Simulation summary

| Crystal | Space group | System | Method | Remark | Result |
|---|---|---|---|---|---|
| cubic diamond (carbon) | - | interstitial Ar diffusion, path: the lowest for long-range travel, charge 0 | r²SCAN | this method missed its lab check | pressure derivative of the migration barrier, dE_m/dP 1.2 Å³; dE_m/dε for in-plane biaxial strain, (001) plane (ε > 0 in tension, min. over orientations) -138 meV/%; maximum ∂E_m/∂ε_biax over orientations, (001) plane, tensile strain positive 92 meV/%; minimum strain derivative of the migration barrier over orientations, uniaxial stress along [110] (tensile strain positive) -317 meV/%; maximum strain derivative of the migration barrier over orientations, uniaxial stress along [110] (tensile strain positive) 353 meV/% |
| Ru self-adatom on hcp Ru(10-10) | - | bulk-terminated, minimum-surface-energy termination | RPBE | the same calculation in r2SCAN missed its lab check; may include the magnetism of the slab's underside; uses lower magnetic states in which it wasn't relaxed | E_m (∥ [010]) 0.52 eV; Q (E_form + E_mig, diffusion ∥ [010]) 1.20 eV; activation energy for migration across [010] 1.08 eV; diffusion activation energy E_A ⊥ [010] (formation plus migration) 1.76 eV |
| gaseous TeMe(NHMe) | - | name: methyl(methylamido)tellurium | PBE0-D3(BJ)//ωB97X-D3(BJ) | not checked against measurements | vertical ionisation energy (VIE) 7.90 eV; adiabatic ionisation potential (AIP) 7.22 eV |
| dissociation of adsorbed Sc(CH3NC(CH3)NCH2) into adsorbed Sc and adsorbed CH3NC(CH3)NCH2 on Al/Sc-terminated Al3Sc(111) | - | - | r2SCAN+rVV10//rev-vdW-DF2 | this method puts whole depositions too far uphill | energy of reaction with all species adsorbed separately 0.89 eV |
| reaction SiOCH(CH2N(CH3)2)(CH3)* → dmap* + Si* on Ni-terminated δ-Ni2Si(100) (axes b < a < c) | - | dmap: 1-dimethylamino-2-propoxide | harmonic transition-state theory on optB88-vdW//rev-vdW-DF2 | the same calculation in rev-vdW-DF2 missed its lab check on barriers; the surface itself rearranges; the saddle has no imaginary mode on a rigid slab | log10 k_b (s⁻¹ per site, unit coverages) at 300 °C 6.0 |
| monoclinic ZrO2 | P21/c | Hg on Zr's site, net spin 0 μB at charge +2 and 1 μB at charge +1 | DD-r2SCAN | such values missed their lab check | emission FWHM at 0 K for electron capture in charge state +2 0.55 eV |
| electron-impact ion-pair formation from gas-phase SiH2F giving SiH2⁺ and F⁻ | - | - | PBE0-D3(BJ)//ωB97X-D3(BJ) | not checked against measurements | thermochemical reaction threshold ΔE(0 K) 11.13 eV |
| single copper adatom on copper (111) with bismuth on a quarter of the top-layer lattice sites | - | - | transition-state theory on r2SCAN+rVV10 | not checked against measurements; the added element's arrangement is assumed; the prefactor is assumed, and may be tenfold off | per-path rate constant for adatom exchange with a surface atom at 25 °C 2.7 s⁻¹; per-path rate constant for adatom exchange with a surface atom at 100 °C 660 s⁻¹; per-path rate constant for adatom exchange with a surface atom at 250 °C 350000 s⁻¹; per-path rate constant for adatom exchange with a surface atom at 400 °C 1.2e+07 s⁻¹ |
| aqueous [Cu(C6H5O7)(H2O)]²⁻ | - | roughly tetrahedral, singlet, ligand bound by 1 alcohol OH and 2 carboxyl O, protonated at coordinated alcohol O; ligand, in any protonation state: citrate | ωB97M-V/SMD//B3LYP-D4 with no outer waters | - | HOMO energy -7.965 eV; LUMO energy level (E_LUMO, potentially a diffuse state) 0.705 eV; solvation free energy (continuum model) -863.0 kJ mol⁻¹; electric dipole moment μ (centre-of-mass origin) 17.41 D |
| bare Si(100), with buckled dimers (p(2×2)) | - | reaction InMe3 → InMe2* + Me* (dissociative adsorption), calculated in a cell of 1.18 square nanometers | r2SCAN+rVV10 | its k-points omit Γ, so the gap may be too wide | E_HOMO (slab, vs. vacuum, before reaction) -5.35 eV; vacuum-aligned lowest empty level of the slab before the surface reaction -4.90 eV |
| perovskite BaTiO3 with 1 Ba for Ti and 1 O vacancy in 8 formula units | - | lowest arrangement found, stress-free, space group Cm, pseudocubic axes a ≤ b ≤ c | LDA | not checked against measurements; an anion lies between two sites, so this means little; the cell is polar, so this may be a frozen ferroelectric's response; its symmetry isn't settled; includes local shifts around the defects | formal-charge ionic polarization 33.4 μC cm⁻² |
| diamond-cubic Ge | Fd-3m | interstitial O, at the measured lattice, charge 0, C1 but nearly C2 symmetry, local vibrational mode: the highest of 2, an asymmetric Ge-O-Ge stretch | PBEsol | - | harmonic wavenumber for a supercell of 64 lattice sites with single-k-point sampling 795 1/cm |